Q: What does DD-PBE0 on HSE06 geometries give for Cl_O-Nb_Zr in monoclinic ZrO₂ (space group P2₁/c, no. 14) (charge 0, spin 1, on the O site with 3 Zr at a mean 2.09 Å, about C1 symmetry, nucleus: Nb with 6 O at 2.11 to 2.24 Å and 1 Cl at 2.36 Å, part of the defect and with the most spin) (remark: transition-metal guests' couplings missed their lab check; much of the isotropic part may be the PAW potential's error; the PAW potential put a test molecule's isotropic part far off; the orbital term is left out, and may be large)?
A: The isotropic part of the ⁹³Nb hyperfine tensor is -221 MHz.